First-principles data

When an ultrathin sheet of F1 Ga1 S1 (Pnnm, No. 58) (2-layer-thick film) is calculated with HSE06+D3, the CBM depth below vacuum is 4.50 eV. When Li1 Se2 Tl1(110) surface (I-42d, No. 122) (film thickness 6.3 Å) is calculated with DFT (PBEsol), the CBM depth below vacuum is 4.45 eV. When a sheet of ZrSnS4 is calculated with DFT (PBEsol), the CBM depth below vacuum is 6.31 eV. When Al2 Mo1 O6(100) surface (P4₂/mnm, No. 136) (film thickness 9.0 Å) is calculated with MS1, the CBM depth below vacuum is 6.49 eV. We ran hybrid DFT (HSE06) on the (100) surface of BaPdO3 (C2/m) (9.7 Å film) and found that its CBM depth below vacuum is 1.58 eV. When ordered Ga₀.₅Al₀.₅N(010) surface (Pna2₁, No. 33) (film thickness 6.3 Å) is calculated with TASK, the CBM depth below vacuum is 2.10 eV. When the (110) surface of RbSb2Se4 (P-1) (10.6 Å film) is calculated with DFT (PBEsol), the CBM depth below vacuum is 3.34 eV. We ran DFT (r2SCAN) on Au1 Ba1 Bi1 Se3(010) surface (P2₁/m, No. 11) (film thickness 4.2 Å) (remark: doubtful: the cells may differ in a second way, such as a distortion that only some of them made, so their differences needn't come from the stated change) and found that its CBM depth below vacuum is 3.19 eV. We ran EV93 on Cu1 La3 O6(110) surface (P2/m, No. 10) (film thickness 12.6 Å) and found that its CBM depth below vacuum is 3.76 eV. When C1 S1 Sc2(11-20) surface (P6₃/mmc, No. 194) (film thickness 8.5 Å) is calculated with hybrid DFT (HSE06), the CBM depth below vacuum is 3.51 eV. When ordered InP₀.₂₅As₀.₇₅(110) surface (Pmn2₁, No. 31) (film thickness 8.3 Å) is calculated with hybrid DFT (HSE06), the CBM depth below vacuum is 3.93 eV. In experiments on Ga2O3 (C2/m), the electron affinity is 4 eV (approximate). When Rh2O3(II)-type Ga₂O₃(010) surface (film thickness 7.5 Å) is calculated with HSEsol, the CBM depth below vacuum is 5.11 eV.